DFT results

Within vdW-DF3-opt2, Cd2SnS3 in C2/c (remark: doubtful: it includes the strain energy of another functional's geometry) is found to have an energy relative to the Immm order of -9.872 meV/atom. Within OFR2, Ru2CuAl6 in C2/c (remark: doubtful: it includes the strain energy of another functional's geometry) is found to have an energy relative to the Immm order of -0.788 meV/atom. Sr2CaMgCl8 in Cmmm was studied in GGA-PBEsol, where its energy relative to the Immm order equals -2.071 meV/atom. Sn2GeSe3 in C2/c was studied in LDA (remark: doubtful: it includes the strain energy of another functional's geometry), where its energy relative to the Immm order equals 1.816 meV/atom. CaMg2CdTe3Se in Fmm2 was studied in sX-LDA (remark: doubtful: it includes the strain energy of another functional's geometry), where its energy relative to the Immm order equals 22.10 meV/atom. CaMg2S3 in C2/m was studied in optB88-vdW (remark: doubtful: it includes the strain energy of another functional's geometry), where its energy relative to the Immm order equals -8.359 meV/atom. Within r²SCAN, Fe9Al2Ga in C2/c (remark: doubtful: it includes the strain energy of another functional's geometry) is found to have an energy relative to the Immm order of 0.025 meV/atom. Within r²SCAN+D4, BaSr2O3 in Immm (Imm2 order) is found to have an energy relative to the Immm order of 0.000 meV/atom. In2GaSb3 in C2/m (C2/m order) was studied in HSE (remark: doubtful: it includes the strain energy of another functional's geometry), where its energy relative to the Immm order equals -5.367 meV/atom. lithium ruthenate in C2/m (C2 order with 50% unlike pairs) was studied in LDA (remark: doubtful: it includes the strain energy of another functional's geometry), where its energy relative to the Immm order equals -27.89 meV/atom. Ba3SrAu2O in Cmmm was studied in vdW-DF3-opt2 (remark: doubtful: it includes the strain energy of another functional's geometry), where its energy relative to the Immm order equals 59.28 meV/atom. Al3P2As in C2/m (C2/m order) was studied in rVV10 (remark: doubtful: it includes the strain energy of another functional's geometry), where its energy relative to the Immm order equals -0.924 meV/atom.